dissociative ionization of gaseous InClBr2 into InBr2 + Cl⁺ + 2 e⁻ by electron impact was studied in PBE0-D3(BJ)//ωB97X-D3(BJ) (remark: not checked against measurements), where its thermochemical threshold energy at 0 K equals 16.53 eV.
Within HSE06 (relaxed in HSE06), the F_O defect in a-In-Ga-Zn-O with a cation ratio of In:Ga:Zn = 1:1:4 (on O site, pre-defect bond distances to Ga/Zn/In = 1.86/2.06/2.09 Å) (remark: a learned potential made the glass; not checked against measurements; one site in one model; may include the glass's own relaxation; includes a lasting rearrangement of the glass) is found to have a transition level below conduction band (+1/-1) of -0.99 eV.
Within PBEsol, Al-doped antipolar orthorhombic Pbca ZrO2 with 6.25% Al on the cation sites and 1.56% charge-compensating O vacancies on the O sites (Zr30Al2O63 SQS supercell, one configuration, matched to the polar phase's (111) plane at -2% biaxial strain, own lowest-energy orientation) (remark: not checked against measurements) is found to have a shortest edge of the pseudocubic cell of 4.999 Å, a middle edge of the pseudocubic cell of 5.042 Å and a longest edge of the pseudocubic cell of 5.180 Å.
Within HSE06 on r2SCAN geometries, a Ga atom (bonded to 4 O at 1.81 to 1.92 Å) in a-InGaZnO4 (low density, 4.75 g/cc) (quenched structure 7, no defects) (remark: such values missed their lab check; a learned potential made the glass) is found to have a quadrupole coupling C_Q of ⁷¹Ga of -21.1 MHz.
Within ωB97M-V//ωB97X-D3(BJ), the gas-phase dissociation Hf(NH2)(NMe2)2 → Hf(NMe2)2 + NH2 (remark: not checked against measurements) is found to have a bond dissociation energy at 0 K of 4.21 eV.
A Ga atom (bonded to 4 O; 3.87 Å from the defect) at interstitial H (charge -1; as H on metal; nearest metals Ga at 1.6 Å, Ga at 2.4 Å, Zn at 2.5 Å, Zn at 3.0 Å and In at 3.5 Å) in non-crystalline In–Ga–Zn oxide with [In]:[Ga]:[Zn] = 2:2:1 was studied in r2SCAN (remark: not checked against measurements; a learned potential made the glass; usually not the lowest form at this charge; includes a lasting rearrangement of the glass; without the cell's charged background, about 0.2 eV higher per unit of positive charge; with the core hole its sign may differ), where its initial-state Ga 1s binding-energy shift (relative to its element's mean in the defect-free film) equals -0.10 eV and its initial-state Ga 1s binding-energy shift (relative to the same atom without the defect) equals -0.26 eV.
Within r2SCAN, the Ti atom at the [1-210]-axis symmetric tilt grain boundary on the (10-13) plane of hcp Ru (Γ = 1/0.67 atoms/nm²) (remark: this method missed its lab check) is found to have a segregation energy from a substitutional site in bulk Ru (negative if bound) (most stable site) of -0.43 eV.
the reaction C2H5* + O* → C2H4* + OH* on Ir(211) was studied in harmonic transition-state theory on r2SCAN+rVV10//rev-vdW-DF2 (remark: the same calculation in rev-vdW-DF2 missed its lab check on barriers), where its log10 of the forward rate constant in s⁻¹ (200 °C, per site at unit coverages) equals -2.0, its log10 of the forward rate constant in s⁻¹ (300 °C, per site at unit coverages) equals 0.6, its log10 of the forward rate constant in s⁻¹ (400 °C, per site at unit coverages) equals 2.4 and its log10 of the backward rate constant in s⁻¹ (300 °C, per site at unit coverages) equals -2.9.